HSE06 on r²SCAN geometries run on low-density amorphous InGaZnO4 (5.53 g/cm³), O atom (bonded to 1 In, 1 Ga and 1 Zn; 2.85 Å from the defect) at an O vacancy holding one H (charge +1; as H on metal; the missing O was bonded to 1 In and 2 Ga; nearest metals Ga at 1.7 Å, In at 2.2 Å, Ga at 2.5 Å, Zn at 3.0 Å and Ga at 3.5 Å) (remark: such values missed their lab check; a learned potential made the glass) finished: ¹⁷O C_Q = -4.59 MHz